Calculated properties

## MgP₂ [Cmce]
HSE06 + spin-orbit coupling results
undoped carriers of each sign (900 K): 9.4e+15 per cm³

## SrCaMg₂Sn₂ [P3m1]
r2SCAN + spin-orbit coupling results
remark: The undoped crystal's own electrons and holes change the coefficient by 10 μV/K or more up to 10²⁰ per cm³ at 300 K, up to 10²⁰ at 600 K and up to 10²⁰ at 900 K, and the second set's often at heavier doping and lower temperature too. Those values, of which some even have their sign reversed, hang on the overlap, and on giving electrons and holes the same relaxation time. r2SCAN can close a real gap. HSE06 gives these bands no gap
undoped carriers of each sign (300 K): 1.7e+20 per cm³
undoped carriers of each sign (600 K): 1.9e+20 per cm³
undoped carriers of each sign (900 K): 2.2e+20 per cm³

## In₂Te₂Se [Cc]
HSE06 + spin-orbit coupling results
undoped carriers of each sign (900 K): 2.3e+15 per cm³

## famatinite Cu₃SbS₄
HSE06 + spin-orbit coupling results
undoped carriers of each sign (300 K): 4.4e+15 per cm³
undoped carriers of each sign (600 K): 1.1e+18 per cm³
undoped carriers of each sign (900 K): 9.7e+18 per cm³

## Ba₃Bi₂Te₂S₄ [R3̄m]
r2SCAN + spin-orbit coupling results
remark: The undoped crystal's own electrons and holes change the coefficient by 10 μV/K or more up to 10¹⁸ per cm³ at 300 K, up to 10¹⁹ at 600 K and up to 10²⁰ at 900 K, and the second set's often at heavier doping and lower temperature too. Those values, of which some even have their sign reversed, hang on the gap, and on giving electrons and holes the same relaxation time. r2SCAN usually makes a gap too narrow. HSE06 gives these bands a gap of 0.33 eV
undoped carriers of each sign (300 K): 7.8e+16 per cm³
undoped carriers of each sign (600 K): 1.7e+18 per cm³
undoped carriers of each sign (900 K): 6.7e+18 per cm³

## Cu₂SnSe₂S [Cmc2₁]
r2SCAN + spin-orbit coupling results
remark: The undoped crystal's own electrons and holes change the coefficient by 10 μV/K or more up to 10¹⁹ per cm³ at 300 K, up to 10²⁰ at 600 K and up to 10²⁰ at 900 K, and the second set's often at heavier doping and lower temperature too. Those values, of which some even have their sign reversed, hang on the gap, and on giving electrons and holes the same relaxation time. r2SCAN usually makes a gap too narrow. HSE06 gives these bands a gap of 0.43 eV
undoped carriers of each sign (300 K): 2.7e+18 per cm³
undoped carriers of each sign (600 K): 1.4e+19 per cm³
undoped carriers of each sign (900 K): 5.2e+19 per cm³

## CuAlHfS₄ [Imma]
r2SCAN + spin-orbit coupling results
remark: The undoped crystal's own electrons and holes change the coefficient by 10 μV/K or more up to 10¹⁹ per cm³ at 600 K and up to 10²⁰ at 900 K, and the second set's often at heavier doping and lower temperature too. Those values, of which some even have their sign reversed, hang on the gap, and on giving electrons and holes the same relaxation time. r2SCAN usually makes a gap too narrow. HSE06 gives these bands a gap of 1.08 eV
undoped carriers of each sign (300 K): 7.1e+15 per cm³
undoped carriers of each sign (600 K): 1e+18 per cm³
undoped carriers of each sign (900 K): 7.5e+18 per cm³

## Cu3GaAl2Se6 [C2]
r2SCAN + spin-orbit coupling results
remark: The undoped crystal's own electrons and holes change the coefficient by 10 μV/K or more up to 10¹⁸ per cm³ at 900 K, and the second set's often at heavier doping and lower temperature too. Those values hang on the gap, and on giving electrons and holes the same relaxation time. r2SCAN usually makes a gap too narrow. HSE06 gives these bands a gap of 1.87 eV
undoped carriers of each sign (600 K): 4.9e+14 per cm³
undoped carriers of each sign (900 K): 4.2e+16 per cm³

## Ge3Te2Se [P3m1]
HSE06 + spin-orbit coupling results
undoped carriers of each sign (300 K): 2.3e+14 per cm³
undoped carriers of each sign (600 K): 1.7e+17 per cm³
undoped carriers of each sign (900 K): 2.2e+18 per cm³

## RbAuI3 [C2/m]
r2SCAN + spin-orbit coupling results
remark: The undoped crystal's own electrons and holes change the coefficient by 10 μV/K or more up to 10¹⁹ per cm³ at 600 K and up to 10²⁰ at 900 K, and the second set's often at heavier doping and lower temperature too. Those values, of which some even have their sign reversed, hang on the gap, and on giving electrons and holes the same relaxation time. r2SCAN usually makes a gap too narrow. HSE06 gives these bands a gap of 0.79 eV
undoped carriers of each sign (300 K): 1.7e+15 per cm³
undoped carriers of each sign (600 K): 7.1e+17 per cm³
undoped carriers of each sign (900 K): 7.3e+18 per cm³

## zincblende silver monoiodide
r2SCAN + spin-orbit coupling results
undoped carriers of each sign (900 K): 1.6e+15 per cm³

## AgCuHgSiS₄ [I4̄]
HSE06 + spin-orbit coupling results
undoped carriers of each sign (900 K): 9.3e+15 per cm³

## pyrite-type palladium dinitride
HSE06 + spin-orbit coupling results
undoped carriers of each sign (300 K): 3e+18 per cm³
undoped carriers of each sign (600 K): 4.2e+19 per cm³
undoped carriers of each sign (900 K): 1.5e+20 per cm³

## Ga₃PTe₃ [Cm]
HSE06 + spin-orbit coupling results
undoped carriers of each sign (300 K): 2.7e+15 per cm³
undoped carriers of each sign (600 K): 4.7e+17 per cm³
undoped carriers of each sign (900 K): 4.1e+18 per cm³

## TiRuGe [Ima2]
r2SCAN + spin-orbit coupling results
remark: The undoped crystal's own electrons and holes change the coefficient by 10 μV/K or more up to 10²¹ per cm³ at 300 K, up to 10²¹ at 600 K and up to 10²¹ at 900 K, and the second set's often at heavier doping and lower temperature too. Those values, of which some even have their sign reversed, hang on the overlap, and on giving electrons and holes the same relaxation time. HSE06 gives these bands no gap
undoped carriers of each sign (300 K): 1.2e+21 per cm³
undoped carriers of each sign (600 K): 1.4e+21 per cm³
undoped carriers of each sign (900 K): 1.7e+21 per cm³

## Ta₂PdS₆ [C2/m]
r2SCAN + spin-orbit coupling results
remark: The undoped crystal's own electrons and holes change the coefficient by 10 μV/K or more up to 10²⁰ per cm³ at 300 K, up to 10²⁰ at 600 K and up to 10²⁰ at 900 K, and the second set's often at heavier doping and lower temperature too. Those values, of which some even have their sign reversed, hang on the overlap, and on giving electrons and holes the same relaxation time. r2SCAN can close a real gap. HSE06 gives these bands a gap of 0.32 eV
undoped carriers of each sign (300 K): 6e+19 per cm³
undoped carriers of each sign (600 K): 1.2e+20 per cm³
undoped carriers of each sign (900 K): 1.9e+20 per cm³

## SrYCuSe3 [Cmcm]
HSE06 + spin-orbit coupling results
undoped carriers of each sign (900 K): 7.1e+14 per cm³

## AgCuTiTe₃ [C2/m]
r2SCAN + spin-orbit coupling results
remark: The undoped crystal's own electrons and holes change the coefficient by 10 μV/K or more up to 10¹⁹ per cm³ at 300 K, up to 10²⁰ at 600 K and up to 10²⁰ at 900 K, and the second set's often at heavier doping and lower temperature too. Those values hang on the gap, and on giving electrons and holes the same relaxation time. r2SCAN usually makes a gap too narrow. HSE06 gives these bands a gap of 0.46 eV
undoped carriers of each sign (300 K): 7.1e+18 per cm³
undoped carriers of each sign (600 K): 5.6e+19 per cm³
undoped carriers of each sign (900 K): 1.5e+20 per cm³

## In3AsSe3 [Cm]
HSE06 + spin-orbit coupling results
undoped carriers of each sign (600 K): 4.1e+15 per cm³
undoped carriers of each sign (900 K): 1.4e+17 per cm³

## La₃Ta₂N₅Se₂ [I4/mmm]
r2SCAN + spin-orbit coupling results
remark: The undoped crystal's own electrons and holes change the coefficient by 10 μV/K or more up to 10¹⁹ per cm³ at 600 K and up to 10²⁰ at 900 K, and the second set's often at heavier doping and lower temperature too. Those values, of which some even have their sign reversed, hang on the gap, and on giving electrons and holes the same relaxation time. r2SCAN usually makes a gap too narrow. HSE06 gives these bands a gap of 0.72 eV
undoped carriers of each sign (300 K): 1.9e+16 per cm³
undoped carriers of each sign (600 K): 1.3e+18 per cm³
undoped carriers of each sign (900 K): 7.7e+18 per cm³

## o-trizirconium tetranitride
r2SCAN + spin-orbit coupling results
undoped carriers of each sign (900 K): 4e+16 per cm³

## CaAg₂SiTe₄ [I4̄2m]
HSE06 + spin-orbit coupling results
undoped carriers of each sign (900 K): 7.7e+14 per cm³

## Sr₄Sn₄O₁₁ [Pm]
r2SCAN + spin-orbit coupling results
remark: The undoped crystal's own electrons and holes change the coefficient by 10 μV/K or more up to 10¹⁹ per cm³ at 600 K and up to 10²⁰ at 900 K, and the second set's often at heavier doping and lower temperature too. Those values, of which some even have their sign reversed, hang on the gap, and on giving electrons and holes the same relaxation time. r2SCAN usually makes a gap too narrow. HSE06 gives these bands a gap of 0.64 eV
undoped carriers of each sign (300 K): 4.3e+16 per cm³
undoped carriers of each sign (600 K): 2.4e+18 per cm³
undoped carriers of each sign (900 K): 1.2e+19 per cm³

## Ba2MgBiSb [Cmc21]
HSE06 + spin-orbit coupling results
undoped carriers of each sign (600 K): 9.1e+15 per cm³
undoped carriers of each sign (900 K): 2.8e+17 per cm³

## Ag4HfTe4 [I-42m]
r2SCAN + spin-orbit coupling results
undoped carriers of each sign (900 K): 5.3e+15 per cm³

## InS (indium(II) sulfide) [R3̄m]
HSE06 + spin-orbit coupling results
undoped carriers of each sign (900 K): 1.2e+15 per cm³

## α-Zr₂N₂S
r2SCAN + spin-orbit coupling results
remark: The undoped crystal's own electrons and holes change the coefficient by 10 μV/K or more up to 10¹⁸ per cm³ at 900 K, and the second set's often at heavier doping and lower temperature too. Those values hang on the gap, and on giving electrons and holes the same relaxation time. r2SCAN usually makes a gap too narrow. HSE06 gives these bands a gap of 1.42 eV
undoped carriers of each sign (600 K): 6.3e+15 per cm³
undoped carriers of each sign (900 K): 2.2e+17 per cm³

## AgAuGa₂Te₄ [I4̄]
r2SCAN + spin-orbit coupling results
remark: The undoped crystal's own electrons and holes change the coefficient by 10 μV/K or more up to 10¹⁸ per cm³ at 300 K, up to 10¹⁹ at 600 K and up to 10¹⁹ at 900 K, and the second set's often at heavier doping and lower temperature too. Those values, of which some even have their sign reversed, hang on the gap, and on giving electrons and holes the same relaxation time. r2SCAN usually makes a gap too narrow. HSE06 gives these bands a gap of 0.58 eV
undoped carriers of each sign (300 K): 4.5e+16 per cm³
undoped carriers of each sign (600 K): 7.1e+17 per cm³
undoped carriers of each sign (900 K): 2.8e+18 per cm³